Simulation summary

Calculations on a Zn₃Al(110) slab in P4/mmm, no. 123 (11.8 Å film) with r²SCAN+D3(BJ) yield a work function Φ of 4.5 eV.
Calculations on an ordered PbS₀.₂₅Te₀.₇₅(100) slab in C2/m, no. 12 (21.8 Å film) with HSE06@PBE yield an electron affinity of 4.2 eV.
Calculations on the (100) surface of FePd2Ni5 in I4/mmm (3.6 Å film) with DFT (PBEsol) yield an average nearest-neighbour interatomic distance of 2.374 Å, a film thickness (nucleus to nucleus) of 2.002 Å and a minimum nearest-neighbour distance of 2.308 Å.
Calculations on the (10-10) surface of Sc2Pt3Sn in P-3m1 (4.0 Å film) with HSE06 hybrid DFT yield a computed band gap of 0.0 eV.
With v2-sregTM, we obtain for a (110) film of RuPtP (about 8 Å thick, with Ir for the outermost Pt) a work function Φ of 4.9 eV.
With HSE06 hybrid DFT, we obtain for a neutral V_Ge center in Sc₂GeSe in R3̄m, no. 166 (28-atom cell) a D(E) averaged from about 0.4 eV below to about 0.4 eV above EF of 0.211 states/eV per atom.
With r2SCAN meta-GGA, we obtain for a MgPd₂Ag₆(001) slab in C2/m, no. 12 (12.0 Å film) a D(E) averaged from about 0.2 eV below to about 0.2 eV above EF of 0.285 states/eV per atom.
Calculations on Ba₄CuAgAu₂O₈ in I4/mmm, no. 139 with DFT (PBEsol) yield a formation energy per atom of -1.5 eV per atom.